Simulation summary

a-InGaZnO4 at a low density of 4.75 g/cm³, H atom (of a hydroxyl; nearest O at 0.965 and 2.89 Å; its O has In at 2.13 Å (which has 5 O), In at 2.14 Å (6 O)) at interstitial H (charge +1; as a hydroxyl; nearest metals In at 2.6 Å, In at 2.7 Å, Zn at 3.0 Å, Zn at 3.6 Å and Zn at 3.8 Å) / LAK on r2SCAN geometries (remark: such values missed their lab check, which had only other elements; a learned potential made the glass) / nuclear quadrupole coupling constant C_Q of ²H 0.309 MHz / asymmetry η_Q of the quadrupole coupling tensor 0.06